{"compound": "a-Al2O3 (7.2 OH/nm²)", "system": "C atom (in C2H4O; bonded to H, O and C, and to O of the surface) of reacted MeCHO (bonded to the surface, from which H2O came loose), adsorbate coverage of 0.90 per nm²", "method": "r2SCAN ΔSCF on r2SCAN+rVV10 geometries", "remark": "one small patch, and a learned potential made the glass; the surface is metastable, as it has a lower form; other products may be lower", "BE(C 1s) relative to E_vac of the surface prior to adsorption (single-line experimental calibration) [eV]": 292.73}